Simulation summary

[HSE] c-elemental silicon, Li–Au complex (Li_{i}–Au_{Si}), charge -1, spin 1/2, about C1 symmetry, nucleus: Si with 4 Si at 2.35 to 2.37 Å, 5.88 Å from the atom with the most spin (remark: the isotropic part lacks core polarization): isotropic HFCC of ²⁹Si = -22.6 MHz, axial component b of the ²⁹Si hyperfine tensor (A∥ = a + 2b) = -3.56 MHz
[PBEsol on HSE06 geometries] zinc-blende SiGe in F-43m, Ga on Si's site next to Ga on Si's site, an ordered alloy, charge -1, spin 1/2, about C2v symmetry, nucleus: Si with 4 Ge at 2.39 to 2.41 Å, 6.1 Å from the atom with the most spin, mean of 4 alike (remark: the cell is far too small for this state; the isotropic part lacks core polarization): isotropic HFCC of ²⁹Si = -1.33 MHz, axial component b of the ²⁹Si hyperfine tensor (A∥ = a + 2b) = -1.37 MHz
[PBEsol on HSE06 geometries] 4H-carborundum in P63mc, no. 186, C self-interstitial next to vanadium replacing Si, 4H polytype, charge 0, spin 1/2, on the quasi-cubic site of Si, about Cs symmetry, nucleus: Si with 4 C at 1.86 to 1.90 Å, 2.96 Å from the atom with the most spin, mean of 2 alike (remark: the isotropic part lacks core polarization): isotropic HFCC of ²⁹Si = -29.6 MHz, axial component b of the ²⁹Si hyperfine tensor (A∥ = a + 2b) = -2.04 MHz
[DD-PBE0 on HSE06 geometries] beta-Si3N4 in P63/m, Cd on Si's site, charge -1, spin 1/2, about Cs symmetry, nucleus: Si with 4 N at 1.73 to 1.74 Å, 3.3 Å from the atom with the most spin, mean of 2 alike (remark: the isotropic part lacks core polarization): isotropic HFCC of ²⁹Si = 2.56 MHz, axial component b of the ²⁹Si hyperfine tensor (A∥ = a + 2b) = -0.47 MHz